revTPSS predicts that PtS$_6$Sn$_2$ (P$\bar{3}$m1, #164) has a hole mass (harmonic mean over directions) of 2.330 m_e.
r2SCAN predicts that AlCu$_2$GaS$_2$Se$_2$ (C2, #5) has a hole mass (harmonic mean over directions) of 0.521 m_e.